* the reaction SiH2I2* → SiHI2* + H* on Si-terminated C49-TiSi2(021) (axes a < c < b): harmonic transition-state theory on optB88-vdW//rev-vdW-DF2 (remark: the same calculation in rev-vdW-DF2 missed its lab check on barriers; it probably has a faster way to split; the saddle is mainly another motion than the bond's breaking; further bonds break past the saddle) lg(k_fwd/s⁻¹) at 200 °C 9.9, lg(k_fwd/s⁻¹) at 300 °C 10.3, lg(k_fwd/s⁻¹) at 400 °C 10.6, base-10 logarithm of the reactive sticking coefficient at 300 °C -1.7
* surface step Mo(CH2CHCH2)4* + O* → Mo(CH2CHCH2)3* + CH2CH(CH2)O* on the (110) face of molybdenum: harmonic transition-state theory on r²SCAN+rVV10//rev-vdW-DF2 (remark: the same calculation in rev-vdW-DF2 missed its lab check on barriers; only an estimate, as no saddle converged) log10 of the forward rate constant in site⁻¹ s⁻¹ at 200 °C and unit coverages -12.2, log10 of the forward rate constant in site⁻¹ s⁻¹ at 300 °C and unit coverages -8.0, log10 of the forward rate constant in site⁻¹ s⁻¹ at 400 °C and unit coverages -5.1, common logarithm of the rate constant of the back reaction in s⁻¹ per site, at 300 °C and unit coverages -30.7